{"formula": "rhombohedral AlB2 (aluminum diboride)", "sg": "R3m", "xc": "DFT-PBE", "formation energy from the elements [eV/atom]": 0.03, "experiment": "AlB2 (hexagonal, P6/mmm): formation enthalpy = -67 kJ/mol, or -0.231 eV/atom"}
{"formula": "jacobsite (Mn ferrite)", "xc": "DFT-PBE", "formation energy from the elements [eV/atom]": -1.33, "experiment": "formation enthalpy = -1226.3 kJ/mol, or -1.8157 eV/atom (298 K)"}
{"formula": "RbLi2Bi", "sg": "Fm-3m", "xc": "DFT-r2SCAN", "formation energy from the elements [eV/atom]": -0.47}
{"formula": "orthorhombic LuCrO3 (lutetium chromite)", "sg": "Pnma", "xc": "DFT-PBE", "formation energy from the elements [eV/atom]": -2.75}
{"formula": "RbAu3Tl5", "sg": "P6/mmm", "xc": "DFT-r2SCAN", "formation energy from the elements [eV/atom]": -0.07}
{"formula": "TaBeB", "sg": "P63/mmc", "xc": "DFT-r2SCAN", "formation energy from the elements [eV/atom]": -0.71}
{"formula": "hexagonal CsLuO2", "sg": "P63/mmc", "xc": "r2SCAN+rVV10", "formation energy from the elements [eV/atom]": -2.95}
{"formula": "tetragonal Al2Mn7", "sg": "P42/mnm", "xc": "DFT-r2SCAN", "formation energy from the elements [eV/atom]": -0.13}
{"formula": "TlAg2CuTe2", "sg": "C2/m", "xc": "r2SCAN+rVV10", "formation energy from the elements [eV/atom]": -0.14}
{"formula": "NaPd2H5", "sg": "Cmmm", "xc": "DFT-r2SCAN", "formation energy from the elements [eV/atom]": -0.16}
{"formula": "tetragonal CrMgN2", "sg": "I-42d", "xc": "DFT-PBE", "formation energy from the elements [eV/atom]": -0.60}
{"formula": "NaHg4F5", "sg": "Pmn21", "xc": "DFT-r2SCAN", "formation energy from the elements [eV/atom]": -1.63}